Calculated properties

Within HSE, trigonal nickel diselenide in #164 (remark: doubtful: it includes the strain energy of another functional's geometry) is found to have a heat of formation of -0.30 eV per atom. Experimentally, NiSe2 (Pa-3) has a formation enthalpy of -115.5 kJ/mol, or -0.399 eV/atom (298.15 K, direct reaction calorimetry).
cubic Nb₆GaGe in #200 was studied in N12, where its heat of formation equals -0.33 eV per atom.
orthorhombic BaPbSn₂O₆ in #25 was studied in r²SCAN, where its heat of formation equals -2.05 eV per atom.
tetragonal PbSnBeSe₃ in #107 was studied in GGA-PBEsol, where its heat of formation equals -0.32 eV per atom.
Within HSE, monoclinic Mg₂WN₃ in #15 is found to have a heat of formation of -0.76 eV per atom.
hexagonal Ti₄CdSiC₂ in #187 was studied in GGA-PBEsol, where its heat of formation equals -0.76 eV per atom.
ZnHfN2 in P3m1 was studied in DFT-LDA, where its heat of formation equals -1.24 eV per atom.
Within rVV10, monoclinic TiAsTe₄ in #10 (remark: doubtful: it includes the strain energy of another functional's geometry) is found to have a heat of formation of -0.23 eV per atom.
monoclinic ordered Al₀.₂₅In₀.₇₅S in #12 (Cm order with 0% unlike pairs) was studied in GGA-PBEsol, where its heat of formation equals -0.59 eV per atom.
rhombohedral InGaMgO₄ in #160 was studied in HSE, where its heat of formation equals -2.08 eV per atom.
Within GGA-PBEsol, cubic Zr₃Ge in #223 is found to have a heat of formation of -0.42 eV per atom.
rhombohedral Sc₆MgZnN₂ in #155 was studied in HSE (remark: doubtful: it includes the strain energy of another functional's geometry), where its heat of formation equals -0.98 eV per atom.
Within r²SCAN, rhombohedral La₂FeRhO₆ in #148 is found to have a heat of formation of -2.64 eV per atom.
Within HSE, Ni6SiSb in P4/mmm (remark: doubtful: it includes the strain energy of another functional's geometry) is found to have a heat of formation of -0.28 eV per atom.
Within MS-B86bl, tetragonal ScAg₃ in #129 (remark: doubtful: it includes the strain energy of another functional's geometry) is found to have a heat of formation of -0.08 eV per atom.
tetragonal MgPd₂Ag in #123 was studied in r²SCAN, where its heat of formation equals -0.44 eV per atom.